DFT results

reaction Ni(CH3CH(CH2)CH3)(tmeda)Cl* → Ni(CH3C(CH2)CH3)(tmeda)Cl* + H* on Al-terminated Ni2Al3(10-11), tmeda: tetramethylethylenediamine | harmonic transition-state theory on optB88-vdW//rev-vdW-DF2 (remark: the same calculation in rev-vdW-DF2 missed its lab check on barriers; further bonds break past the saddle) | log10 of the forward rate constant in s⁻¹ at 200 °C: 5.9 | log10 of the forward rate constant in s⁻¹ at 300 °C: 7.2 | log10 of the forward rate constant in s⁻¹ at 400 °C: 8.1
reaction Ni(dmap)2* → Ni(dmap)* + dmap* on Ni/Si-terminated NiSi(111) precovered with 10.4 O per nm², 1.54 nm² cell, dmap: 1-dimethylamino-2-propoxide | harmonic transition-state theory on RPBE//rev-vdW-DF2 (remark: the surface itself rearranges; the layer rearranges into a lower form than its reference; an adsorbed state may be short-lived; the layer has a lower arrangement that the search missed; the barrier may be far too high, as the path may not begin at the reactant's lowest pose; counts from the reactant's rearranged layer; the top may be too high, as its layer is in a higher form than the reactant's; may include a further rebuilding of the surface; a lower path may have been missed) | log10 of the forward rate constant in s⁻¹ at 200 °C: -7.9 | log10 of the forward rate constant in s⁻¹ at 300 °C: -4.2 | log10 of the forward rate constant in s⁻¹ at 400 °C: -1.6
reaction AlH3(N(CH3)3)* → AlH3* + N(CH3)3* on Al-terminated Al3Ta(110) precovered with 7.2 Cl per nm², supercell area of 1.4 nm² | harmonic transition-state theory on optB88-vdW//rev-vdW-DF2 (remark: the same calculation in rev-vdW-DF2 missed its lab check on clean surfaces' barriers; the surface itself rearranges; an adsorbed state may be short-lived; the layer has a lower arrangement that the search missed; may include a further rebuilding of the surface; may be too fast, as any rise to the separated fragments isn't counted; further bonds break past the saddle) | log10 of the forward rate constant in s⁻¹ at 200 °C: 1.1 | log10 of the forward rate constant in s⁻¹ at 300 °C: 3.4 | log10 of the forward rate constant in s⁻¹ at 400 °C: 5.0
reaction PtO(MeCp)* → PtO* + (MeCp)* on Pt(111) | harmonic transition-state theory on optB88-vdW//rev-vdW-DF2 (remark: the same calculation in rev-vdW-DF2 missed its lab check on barriers; an adsorbate's ring lies on the surface, and has nearly left its metal; the barrier may be far too high, as the path may not begin at the reactant's lowest pose) | log10 of the forward rate constant in s⁻¹ at 200 °C: 6.7 | log10 of the forward rate constant in s⁻¹ at 300 °C: 7.9 | log10 of the forward rate constant in s⁻¹ at 400 °C: 8.8
reaction TiO(CH3CH(CH3)O)2* → Ti(CH3CH(CH3)O)2* + O* on N/Ti-terminated TiN(100) | harmonic transition-state theory on optB88-vdW//rev-vdW-DF2 (remark: the same calculation in rev-vdW-DF2 missed its lab check on barriers) | log10 of the forward rate constant in s⁻¹ at 200 °C: -13.7 | log10 of the forward rate constant in s⁻¹ at 300 °C: -9.0 | log10 of the forward rate constant in s⁻¹ at 400 °C: -5.6 | log10 of the site-normalized backward rate constant in s⁻¹ at unit coverages, 300 °C: 5.8
AlH2(Cp)* → AlH<sub>2</sub>* + (Cp)* on Al/Ir-terminated IrAl(110) | harmonic transition-state theory on optB88-vdW//rev-vdW-DF2 (remark: the same calculation in rev-vdW-DF2 missed its lab check on barriers; a bond is so stretched that an adsorbate may be little more than its pieces; an adsorbate's ring lies on the surface, and has nearly left its metal; the barrier may be far too high, as the path may not begin at the reactant's lowest pose) | log10 of the forward rate constant in s⁻¹ at 200 °C: -3.1 | log10 of the forward rate constant in s⁻¹ at 300 °C: -0.4 | log10 of the forward rate constant in s⁻¹ at 400 °C: 1.6
the reaction SiH3Cl* → SiH3* + Cl* on Si-terminated NiSi2(111) precovered with 7.8 CO per nm², 1.15 nm² cell | harmonic transition-state theory on rev-vdW-DF2 (remark: this method missed its lab check on clean surfaces' barriers; the surface itself rearranges; the layer rearranges into a lower form than its reference; an adsorbed state may be short-lived; the layer has a lower arrangement that the search missed; counts from the reactant's rearranged layer; the top may be too high, as its layer is in a higher form than the reactant's; the layer is metastable) | log10 of the forward rate constant in s⁻¹ at 200 °C: -0.4 | log10 of the forward rate constant in s⁻¹ at 300 °C: 1.7 | log10 of the forward rate constant in s⁻¹ at 400 °C: 3.2
Ir(hfac)(CO)<sub>2</sub>* → Ir(CF<sub>3</sub>C(O)CC(CF<sub>3</sub>)O)(CO)<sub>2</sub>* + H* on Ir(111) + 11.2 Al/nm², 1.61 nm² cell, hfac: hexafluoroacetylacetonate | harmonic transition-state theory on r²SCAN+rVV10//rev-vdW-DF2 (remark: the same calculation in rev-vdW-DF2 missed its lab check on clean surfaces' barriers; the surface itself rearranges; it may split as it lands; the layer rearranges into a higher form than its reference, and a lower one may exist; the search may have missed a lower arrangement of the layer; only an estimate, as no saddle converged; may be too fast, as any rise to the separated fragments isn't counted; further bonds break past the saddle) | log10 of the forward rate constant in s⁻¹ at 200 °C: -10.8 | log10 of the forward rate constant in s⁻¹ at 300 °C: -6.5 | log10 of the forward rate constant in s⁻¹ at 400 °C: -3.5
the reaction Ru(CH3)Cl(CO)3* → RuCl(CO)3* + CH3* on Al/Ru-terminated RuAl(110) | harmonic transition-state theory on r²SCAN+rVV10//rev-vdW-DF2 (remark: the same calculation in rev-vdW-DF2 missed its lab check on barriers; the slab's lower magnetic state isn't used) | log10 of the forward rate constant in s⁻¹ at 200 °C: 1.3 | log10 of the forward rate constant in s⁻¹ at 300 °C: 3.4 | log10 of the forward rate constant in s⁻¹ at 400 °C: 4.9 | log10 of the site-normalized backward rate constant in s⁻¹ at unit coverages, 300 °C: 1.7
Si<sub>3</sub>H<sub>8</sub>* → SiH<sub>3</sub>SiH<sub>2</sub>* + SiH<sub>3</sub>* on CO-precovered (3.4 nm⁻²) Co/Si-terminated CoSi(100), supercell area of 1.17 nm² | harmonic transition-state theory on optB88-vdW//rev-vdW-DF2 (remark: the same calculation in rev-vdW-DF2 missed its lab check on clean surfaces' barriers; it may split as it lands; the barrier may be too low, as DFT didn't follow the whole path) | log10 of the forward rate constant in s⁻¹ at 200 °C: 7.1 | log10 of the forward rate constant in s⁻¹ at 300 °C: 8.2 | log10 of the forward rate constant in s⁻¹ at 400 °C: 8.9
Mo((CH<sub>3</sub>)<sub>3</sub>CN)2(N(CH<sub>3</sub>)<sub>2</sub>)2* → Mo(CH<sub>3</sub>C(CH<sub>2</sub>)(CH<sub>3</sub>)N)((CH<sub>3</sub>)<sub>3</sub>CN)(N(CH<sub>3</sub>)<sub>2</sub>)2* + H* step on Mo(321) with a preadsorbed CH<sub>3</sub> layer of 5.4 nm⁻², supercell area of 1.67 nm² | harmonic transition-state theory on RPBE//rev-vdW-DF2 (remark: the layer rearranges into a higher form than its reference, and a lower one may exist; an adsorbed state may be short-lived; the search may have missed a lower arrangement of the layer; may be too fast, as any rise to the separated fragments isn't counted; the reactant is unbound in this method, so this means little) | log10 of the forward rate constant in s⁻¹ at 200 °C: 7.4 | log10 of the forward rate constant in s⁻¹ at 300 °C: 8.3 | log10 of the forward rate constant in s⁻¹ at 400 °C: 9.0
the reaction Ru(C2H5)Cp(CO)2* → RuCp(CO)2* + C2H5* on Ru(10-15) precovered with 4.1 C2H5 per nm², 1.69 nm² cell | harmonic transition-state theory on RPBE//rev-vdW-DF2 (remark: may be too fast, as any rise to the separated fragments isn't counted; the reactant is unbound in this method, so this means little) | log10 of the forward rate constant in s⁻¹ at 200 °C: 5.8 | log10 of the forward rate constant in s⁻¹ at 300 °C: 7.2 | log10 of the forward rate constant in s⁻¹ at 400 °C: 8.1